Calculated properties

r2SCAN meta-GGA gives LiIr3 [Imm2] (r2SCAN structure, axes a < c < b) an average Fermi velocity of 6.14 ×10⁵ m/s.
DFT (PBEsol) gives orthorhombic Cd2Ca [Imma, no. 74] (structure optimized with r2SCAN, axes chosen so that c > b > a) an average Fermi velocity of 6.52 ×10⁵ m/s.
r2SCAN meta-GGA gives LaRh3 [P63/mmc] (r2SCAN structure) an average Fermi velocity of 3.50 ×10⁵ m/s.
LAK gives Ti6Si2B [P-62m] (r2SCAN structure) an average Fermi velocity of 3.37 ×10⁵ m/s.
r2SCAN meta-GGA predicts that hexagonal NiLaSb [P63/mmc, no. 194] (cell and coordinates from the r²SCAN meta-GGA) has an average Fermi velocity of 3.99 ×10⁵ m/s.
r2SCAN meta-GGA gives orthorhombic PtBaAs2 [Cmcm, no. 63] (r2SCAN cell and atomic positions, with b > a > c) an average Fermi velocity of 6.99 ×10⁵ m/s.
HSE06 hybrid DFT predicts that B2 MgTl [Pm-3m] (r2SCAN structure) has an average Fermi velocity of 16.4 ×10⁵ m/s.
HSE06 hybrid DFT predicts that hexagonal AlNiLu [P-62m, no. 189] (cell and coordinates from the r²SCAN meta-GGA) has an average Fermi velocity of 6.04 ×10⁵ m/s.
LAK predicts that Pd8In2Se [P4/mmm] (r2SCAN structure) has an average Fermi velocity of 5.22 ×10⁵ m/s.
DFT (PBEsol) predicts that PtPb3Bi [P42/mnm] (r2SCAN structure) (remark: without dispersion, so weakly bound layers or chains may lie too far apart) has an average Fermi velocity of 6.34 ×10⁵ m/s.
r2SCAN meta-GGA predicts that orthorhombic Pd4La3Si4 [Immm, no. 71] (structure optimized with r2SCAN, axes chosen so that c > b > a) has an average Fermi velocity of 4.20 ×10⁵ m/s.
r2SCAN meta-GGA predicts that hexagonal SnCuLa [P63/mmc, no. 194] (cell and coordinates from the r²SCAN meta-GGA) has an average Fermi velocity of 5.33 ×10⁵ m/s.
LAK predicts that hexagonal Ti2P [P-62m, no. 189] (cell and coordinates from the r²SCAN meta-GGA) has an average Fermi velocity of 2.27 ×10⁵ m/s.
LAK predicts that LaTe2 [Pma2] (r2SCAN structure, axes b < a < c) (remark: without dispersion, so weakly bound layers or chains may lie too far apart; its Fermi surface is small, so slight doping could change this greatly) has an average Fermi velocity of 3.84 ×10⁵ m/s.
HSE06 hybrid DFT predicts that hexagonal Cu9Mg2La [P63/mmc, no. 194] (cell and coordinates from the r²SCAN meta-GGA) has an average Fermi velocity of 5.69 ×10⁵ m/s.
r2SCAN meta-GGA gives orthorhombic Hg2Rb [Imma, no. 74] (structure optimized with r2SCAN, axes chosen so that c > b > a) an average Fermi velocity of 5.98 ×10⁵ m/s.
r2SCAN+SOC gives hexagonal In6Au4K [P-6m2, no. 187] (cell and coordinates from the r²SCAN meta-GGA) an average Fermi velocity of 8.95 ×10⁵ m/s.
HSE06 hybrid DFT predicts that cubic SnCuMg [F-43m, no. 216] (cell and coordinates from the r²SCAN meta-GGA) has an average Fermi velocity of 12.3 ×10⁵ m/s.
LAK predicts that tetragonal Cd4Pt2Sr [P42/mnm, no. 136] (cell and coordinates from the r²SCAN meta-GGA) has an average Fermi velocity of 9.02 ×10⁵ m/s.
LAK gives tetragonal Ag2BaGe2 [I4/mmm, no. 139] (cell and coordinates from the r²SCAN meta-GGA) an average Fermi velocity of 8.16 ×10⁵ m/s.
LAK predicts that Y5Pt3 [P63/mcm] (r2SCAN structure) has an average Fermi velocity of 2.64 ×10⁵ m/s.
r2SCAN meta-GGA predicts that monoclinic BiPd [P21/c, no. 14] (r2SCAN cell and atomic positions, with b > c > a) has an average Fermi velocity of 7.09 ×10⁵ m/s.
r2SCAN+SOC predicts that NbGa3 [I4/mmm] (r2SCAN structure) has an average Fermi velocity of 4.79 ×10⁵ m/s.
r2SCAN+SOC gives orthorhombic Os3MgB4 [Cmcm, no. 63] (r2SCAN cell and atomic positions, with b > c > a) an average Fermi velocity of 4.04 ×10⁵ m/s.
LAK gives D022 Ni3V (cell and coordinates from the r²SCAN meta-GGA) an average Fermi velocity of 3.82 ×10⁵ m/s.
r2SCAN+SOC gives Ti2InC [P63/mmc] (r2SCAN structure) an average Fermi velocity of 5.29 ×10⁵ m/s.
r2SCAN+SOC gives orthorhombic Pt5Ti3 [Ibam, no. 72] (r2SCAN cell and atomic positions, with b > c > a) an average Fermi velocity of 2.33 ×10⁵ m/s.
DFT (PBEsol) predicts that hexagonal RhY2Si3 [P63/mmc, no. 194] (cell and coordinates from the r²SCAN meta-GGA) has an average Fermi velocity of 4.80 ×10⁵ m/s.
r2SCAN+SOC gives rutile TaO2 [P42/mnm] (r2SCAN structure) (remark: the lattice has imaginary phonons at 295 K in one or more functionals) an average Fermi velocity of 5.87 ×10⁵ m/s.
DFT (PBEsol) gives tetragonal Au2Nb3 [I4/mmm, no. 139] (cell and coordinates from the r²SCAN meta-GGA) an average Fermi velocity of 4.44 ×10⁵ m/s.
HSE06 hybrid DFT gives tetragonal In5RhLa [P4/mmm, no. 123] (cell and coordinates from the r²SCAN meta-GGA) an average Fermi velocity of 9.81 ×10⁵ m/s.
r2SCAN meta-GGA predicts that inverse perovskite PbBa3O (cell and coordinates from the r²SCAN meta-GGA) (remark: without dispersion, so weakly bound layers or chains may lie too far apart; its Fermi surface is small, so slight doping could change this greatly; it has a gap, or nearly one, in some functional, so may be no metal) has an average Fermi velocity of 4.43 ×10⁵ m/s.